formula; symmetry; case; functional; remark; result
Mo7Ni5O26; P2; -; r2SCAN+U+rVV10; -; total magnetic moment per atom 0.0 μB per atom
Mg3GeS4; Pm-3m; -; r2SCAN+rVV10; -; "mass per unit volume 3.16 g/cc; signed distance to the hull of all other phases (positive above) 63 meV per atom; cohesive energy Ec 4.03 eV atom⁻¹; electronic density of states at the Fermi level N(EF) 0.00 per eV per atom"
MgAg2GeSe4; I-4; (001) surface; r2SCAN meta-GGA; may be polar; γ_surf 0.5 J m-2
CuAuGa2S4; I-4; -; r2SCAN meta-GGA; -; total magnetic moment per atom 0.0 μB per atom
Zr19Be18Te18; Pmm2; -; HSE06 hybrid DFT; -; calculated energy gap 0.0 eV
Ni2SiP5; C2/m; -; r2SCAN meta-GGA; -; formation enthalpy -0.3 eV atom⁻¹
ordered Zr0.25Ti0.75O2; C2/c; -; r2SCAN meta-GGA; -; formation enthalpy -3.4 eV atom⁻¹
GaScS3; C2/c; -; r2SCAN meta-GGA; -; incompressibility 73 GPa